First-principles data

C10H16MnO9S [P21] by r²SCAN+rVV10 => largest magnetic moment from the spin density integrated over an atomic sphere 4.23 μB, average spin splitting within 1 eV below the valence band maximum 0.001 eV, average spin splitting in the lowest 1 eV of unoccupied states 0.008 eV
MoV2TiO6 [No. 146] by r²SCAN+U => largest magnetic moment from the spin density integrated over an atomic sphere 2.02 μB
MnKCl4 [No. 15] by r²SCAN+U+rVV10 => largest magnetic moment from the spin density integrated over an atomic sphere 3.75 μB
manganese iron cyclotetraphosphate (MnFeP4O12) [No. 15] by r²SCAN+U => largest magnetic moment from the spin density integrated over an atomic sphere 4.23 μB, energy of the most stable non-altermagnetic spin configuration with respect to the most stable altermagnetic one -2.9 meV per magnetic atom
ZnPdCoSc [No. 216] by DFT (r2SCAN) => largest magnetic moment from the spin density integrated over an atomic sphere 1.44 μB
Bi2CuTi6 [No. 189] by DFT (r2SCAN) => largest magnetic moment from the spin density integrated over an atomic sphere 0.67 μB
In3La4Ge [No. 25] by DFT (r2SCAN) => largest magnetic moment from the spin density integrated over an atomic sphere 0.19 μB
Rb4TlNp3Se8 [R-3m] by r²SCAN+rVV10 => largest magnetic moment from the spin density integrated over an atomic sphere 3.48 μB
Zn2Co5Mn [No. 139] by DFT (r2SCAN) => largest magnetic moment from the spin density integrated over an atomic sphere 3.20 μB
EuKPSe4 [No. 11] by r²SCAN+rVV10 => largest magnetic moment from the spin density integrated over an atomic sphere 6.83 μB
Mn2Zr3Si3 [No. 63] by DFT (r2SCAN) => largest magnetic moment from the spin density integrated over an atomic sphere 3.00 μB, energy of the most stable non-altermagnetic spin configuration with respect to the most stable altermagnetic one -57 meV per magnetic atom
Pu(HF2)F2 [Cmcm] by r²SCAN+U => largest magnetic moment from the spin density integrated over an atomic sphere 4.41 μB
MnRb2SeS2 [No. 12] by r²SCAN+rVV10 => largest magnetic moment from the spin density integrated over an atomic sphere 2.59 μB
VCaP2O7 [No. 2] by r²SCAN+U => largest magnetic moment from the spin density integrated over an atomic sphere 2.31 μB
tantalum(IV) telluride (TaTe2) [No. 42] by r²SCAN+rVV10 => largest magnetic moment from the spin density integrated over an atomic sphere 0.46 μB
CoVTa [No. 38] by DFT (r2SCAN) => largest magnetic moment from the spin density integrated over an atomic sphere 1.41 μB, energy of the most stable non-altermagnetic spin configuration with respect to the most stable altermagnetic one -27 meV per magnetic atom
Cu2Pd3Mn2 [No. 12] by DFT (r2SCAN) => largest magnetic moment from the spin density integrated over an atomic sphere 4.07 μB
CoSrP2O7 [No. 14] by r²SCAN+U => largest magnetic moment from the spin density integrated over an atomic sphere 2.59 μB, energy of the most stable non-altermagnetic spin configuration with respect to the most stable altermagnetic one -0.2 meV per magnetic atom
LiMnAsO4 [Pnma] by r²SCAN+U => largest magnetic moment from the spin density integrated over an atomic sphere 4.24 μB, energy of the most stable non-altermagnetic spin configuration with respect to the most stable altermagnetic one -2.6 meV per magnetic atom
Mn2GeTe2F2 [No. 115] by DFT (r2SCAN) => largest magnetic moment from the spin density integrated over an atomic sphere 4.26 μB, energy of the most stable non-altermagnetic spin configuration with respect to the most stable altermagnetic one -15 meV per magnetic atom
Hg2CuBaF8 [No. 2] by r²SCAN+U => largest magnetic moment from the spin density integrated over an atomic sphere 0.78 μB
Ga9Mn2Sc3 [No. 71] by DFT (r2SCAN) => largest magnetic moment from the spin density integrated over an atomic sphere 3.28 μB
Rh4MnNb3 [No. 51] by DFT (r2SCAN) => largest magnetic moment from the spin density integrated over an atomic sphere 3.79 μB, energy of the most stable non-altermagnetic spin configuration with respect to the most stable altermagnetic one -48 meV per magnetic atom
Mn6(PO4)4·H2O [No. 9] by r²SCAN+U => largest magnetic moment from the spin density integrated over an atomic sphere 4.28 μB, average spin splitting within 1 eV below the valence band maximum 0.017 eV, average spin splitting in the lowest 1 eV of unoccupied states 0.023 eV, energy of the most stable non-altermagnetic spin configuration with respect to the most stable altermagnetic one -0.3 meV per magnetic atom